Formula; System; Theory; Remark; Result
non-crystalline Hf–O (33.3 at.% Hf and 66.7 at.% O); Naᵢ defect, mean over sites; HSE06; "this method failed its lab check; a learned potential made the glass; the carrier often lies away from the defect"; "trap level Et − Ev (1+/0) 4.79 eV; trap depth Ec − Et (1+/0) 0.83 eV"
non-crystalline Al–O (40 at.% Al and 60 at.% O); Fᵢ defect, mean over sites; HSE06; "this method failed its lab check; a learned potential made the glass"; "trap level Et − Ev (0/1-) 0.90 eV; trap depth Ec − Et (0/1-) 4.57 eV"
non-crystalline Zr–O (33.3 at.% Zr and 66.7 at.% O); As_Zr defect, mean over sites; HSE06; "this method failed its lab check; a learned potential made the glass"; "trap level Et − Ev (1+/0) 3.41 eV; trap depth Ec − Et (1+/0) 1.80 eV; trap level Et − Ev (0/1-) 1.97 eV; trap depth Ec − Et (0/1-) 3.24 eV; trap level Et − Ev (1+/1-) 2.69 eV; trap depth Ec − Et (1+/1-) 2.52 eV"
amorphous InGaZnO4; Al on In's site, mean over sites; r2SCAN; "the same calculation in HSE06 failed its lab check; a learned potential made the glass"; trap level Et − Ev (1+/0) 0.00 eV
non-crystalline Al–Hf–O (25 at.% Al, 12.5 at.% Hf and 62.5 at.% O); C_O defect, mean over sites; r2SCAN; "the same calculation in HSE06 failed its lab check; a learned potential made the glass"; "trap level Et − Ev (2+/1+) 1.86 eV; trap level Et − Ev (1+/0) 2.23 eV; trap level Et − Ev (0/1-) 2.63 eV; trap level Et − Ev (1-/2-) 2.92 eV; trap level Et − Ev (2+/0) 2.04 eV; trap level Et − Ev (0/2-) 2.78 eV"
non-crystalline Ti–O (33.3 at.% Ti and 66.7 at.% O); Cr_Ti defect, mean over sites; HSE06; "this method failed its lab check; a learned potential made the glass"; "trap level Et − Ev (2+/0) 1.52 eV; trap depth Ec − Et (2+/0) 2.72 eV; trap level Et − Ev (1+/1-) 1.85 eV; trap depth Ec − Et (1+/1-) 2.39 eV; trap level Et − Ev (2+/1-) 1.68 eV; trap depth Ec − Et (2+/1-) 2.56 eV"
amorphous Ta2O5; F on O's site, mean over sites; HSE06; "this method failed its lab check; a learned potential made the glass; the carrier often lies away from the defect"; "trap level Et − Ev (0/1-) 4.51 eV; trap depth Ec − Et (0/1-) 0.37 eV; trap level Et − Ev (1+/1-) 4.55 eV; trap depth Ec − Et (1+/1-) 0.33 eV"
non-crystalline La–Si–O (18.2 at.% La, 18.2 at.% Si and 63.6 at.% O); As_Si defect, mean over sites; HSE06; "this method failed its lab check; a learned potential made the glass"; "trap level Et − Ev (1+/0) 3.64 eV; trap depth Ec − Et (1+/0) 2.20 eV; trap level Et − Ev (0/1-) 2.08 eV; trap depth Ec − Et (0/1-) 3.76 eV; trap level Et − Ev (1+/1-) 2.86 eV; trap depth Ec − Et (1+/1-) 2.98 eV"